Simulation summary

Ti3B4(001)/ZnGa2O4(111) interface / r2SCAN+rVV10 / smallest cross-interface atomic separation 1.98 angstrom / interfacial dipole shift 2.21 eV
MgPd(111)/InSiTe3(0001) interface / r2SCAN+rVV10 / smallest cross-interface atomic separation 2.39 angstrom / interfacial dipole shift -0.30 eV
R32 Ni3S2(10-11) on Amm2 BaTiO3(100) / r2SCAN+rVV10 / smallest cross-interface atomic separation 2.03 angstrom / interfacial dipole shift 0.12 eV
Fe3C(010)/Fe2O3(0001) interface / r2SCAN+rVV10 / smallest cross-interface atomic separation 1.93 angstrom / interfacial dipole shift 0.61 eV
ScRh3(111)/trigonal SiO2(10-10) interface / r2SCAN+rVV10 / smallest cross-interface atomic separation 2.04 angstrom
LuN(100)/cubic C(100) interface / r2SCAN+rVV10 / smallest cross-interface atomic separation 1.32 angstrom
TiSi2(001) (Fddd)/MnPS3(001) interface / r2SCAN+rVV10 / smallest cross-interface atomic separation 2.50 angstrom / interfacial dipole shift -0.61 eV
R-3m Bi(0001) on Pnma CaTiO3(010) / r2SCAN+rVV10 / smallest cross-interface atomic separation 2.93 angstrom / interfacial dipole shift -0.29 eV